Within DSH, Ni substituting for Si in ZnSiO3 in Ibam (1 in 8) is found to have a computed E_gap (HOMO-LUMO) of 3.569 eV, a net spin magnetic moment per cell of 4 Bohr magnetons and a max. atomic spin moment ms of 2.400 Bohr magnetons. Within r2SCAN-L, BaCaCoNaN in Imma is found to have a D(E) averaged from about 0.4 eV below to about 0.4 eV above EF of 0.576 states/eV per atom.